DFT results

compound  space group  case  functional  remark  result
tetragonal Pd₉TiMg₂  P4/mmm, No. 123  neutral Pd vacancy (site 2 of 4), 48-atom supercell, elemental reference states  DFT-HSE06  doubtful: it includes the strain energy of another functional's geometry  E_f 1.4 eV
monoclinic AlInAsSb  Cm, No. 8  neutral In vacancy (next to 4 As), 32-atom supercell, elemental reference states  DFT-PBEsol  doubtful  E_f 3.1 eV
YPd2Si  P63/mmc  neutral Y interstitial, 32-atom cell, from the pure elements  DFT-r2SCAN  doubtful  E_f 1.7 eV
FeNi6  I4/mmm  -  DFT-PBEsol  -  compression modulus 222 GPa